First-principles data

Mn2ZnTe3 [P-3m1] (-1.5% uniaxial strain along [0001]) was studied in HSEsol, where its calculated band-gap energy equals 0.00 eV.
Within GW (G0W0@PBE), CaMg<sub>2</sub>Bi<sub>2</sub> [P-3m1] is found to have a calculated band-gap energy of 1.08 eV.